Q: What does RPBE + transition-state theory with r²SCAN vibrations give for orthorhombic TiSi₂ [Cmcm, no. 63] (0.2 at.% Ti-rich) (remark: the same calculation in r2SCAN missed its lab check on diffusion in compounds; leaves out a mechanism that could be faster; a lower path may exist)?
A: The -d ln D/d(1/kBT) at 300 °C, D being the net-transport (not tracer) diffusivity of Ti along a is 4.55 eV, the lg D of Ti parallel to a at 100 °C, mass-transport diffusivity rather than tracer diffusivity, D in cm² s⁻¹ is -58.6, the lg D of Ti parallel to a at 300 °C, mass-transport diffusivity rather than tracer diffusivity, D in cm² s⁻¹ is -37.3 and the lg D of Ti parallel to a at 400 °C, mass-transport diffusivity rather than tracer diffusivity, D in cm² s⁻¹ is -31.3.

Q: What does RPBE + transition-state theory with r²SCAN vibrations give for hexagonal Ti₅Si₃ [P6₃/mcm, no. 193] (0.2 at.% Ti-rich) (remark: the same calculation in r2SCAN missed its lab check on diffusion in compounds; a lower path may exist)?
A: The Ea(Ti, ∥ c, 300 °C) for net transport, non-tracer is 2.74 eV, the log₁₀(Dc / cm² s⁻¹) for net Ti transport at 100 °C (non-tracer) is -38.2, the log₁₀(Dc / cm² s⁻¹) for net Ti transport at 300 °C (non-tracer) is -25.3 and the log₁₀(Dc / cm² s⁻¹) for net Ti transport at 400 °C (non-tracer) is -21.7.